Task: estimate the DFT-LDA result for B1 AgI (remark: doubtful: the gap is so narrow that the bands may be crossed or inverted).
Answer: computed band gap 0.14 eV
When AgI (cubic) is measured, the band gap is 2.8 eV.